At the r²SCAN level, the Σ65 (970)[001] symmetric tilt grain boundary in bcc W shows a radius of the largest interstitial hole, to the nearest nucleus of 2.04 Å.